Q: What does evGW0@r2SCAN give for BaBO3 (P1) (at 3 GPa)?
A: The theoretical minimum direct band gap is 6.585 eV.

Q: What does SevenNet-0 (machine-learned potential) give for BeCd3S4 (P-43m)?
A: The formation energy per atom is -0.69 eV per atom.

Task: estimate the DD-PBE0 result for ScAgF4 (P4/mmm).
Answer: theoretical energy gap 6.58 eV

Q: What does r²SCAN give for TaV2Mo5 (I4/mmm) (using the TaNb2Mo5 cell parameters) (remark: without LO-TO splitting)?
A: The highest-frequency Γ mode without LO–TO splitting is 283 cm^-1.

Q: What does PET-OMat-S (machine-learned potential) give for Cd3Zn3S4Te2 (P3m1)?
A: The c44 is 15.93 GPa, the VRH Poisson's ratio is 0.327, the longitudinal sound velocity vl (polycrystalline) is 3.949 km s⁻¹, the transverse wave speed cT in a polycrystalline solid is 2.001 km s⁻¹ and the Debye temperature from elastic constants is 224.8 K.

Q: What does GGA-PBEsol give for B20 CoSi (uniaxially strained by -2.4% along [110])?
A: The lowest optical-branch frequency at the BZ center (negative for an imaginary mode) is 204.4 cm^-1.

Q: What does r²SCAN give for Li2MgZnN2 (R3m)?
A: The a-axis length is 3.476 Å, the c lattice constant is 16.98 Å, the theoretical density is 3.689 g cm⁻³, the average nearest-neighbor distance is 2.090 Å, the d_min(Zn–first shell) is 2.097 Å and the maximum first-shell Zn–neighbour separation r_max is 2.423 Å.

Task: estimate the PET-OMat-S (machine-learned potential) result for V2W3CN4 (P3m1).
Answer: lowest optical-branch frequency at the BZ center (negative for an imaginary mode) 76.21 cm^-1